DFT results

HF-modified H-Si(111) (originally one H on each top Si, 5.2 HF/nm² added), recoil ejection of H from the surface, kick along the outward normal to the H atom, which has 1 H-Si bond to the surface and lies 1.44 Å below the highest atom, 1.15 nm² cell at 0 K, one trajectory after a recoil of 4.168 eV by r2SCAN molecular dynamics → height of the H atom above its initial position at 1.95 fs 0.54 Å, height of the H atom above its initial position at 4.16 fs 1.06 Å, height of the H atom above its initial position at 6.98 fs 1.55 Å, height of the H atom above its initial position at 11.44 fs 2.03 Å, height of the H atom above its initial position at 20.12 fs 2.50 Å, height of the H atom above its initial position at 43.15 fs 3.02 Å
rearranged form of amorphous HfO2 with F, then modified (added HF: 0.8 per nm²), recoil ejection of H from the surface, kick along the outward normal to the H atom, which has 1 H-O bond to the surface and lies 2.64 Å below the highest atom, 1.19 nm² cell at 0 K, one trajectory after a recoil of 7.959 eV by r2SCAN molecular dynamics (remark: a learned potential made the glass) → height of the H atom above its initial position at 1.39 fs 0.54 Å, height of the H atom above its initial position at 2.85 fs 1.07 Å, height of the H atom above its initial position at 4.53 fs 1.58 Å, height of the H atom above its initial position at 6.55 fs 2.04 Å, height of the H atom above its initial position at 9.23 fs 2.52 Å, height of the H atom above its initial position at 12.5 fs 3.00 Å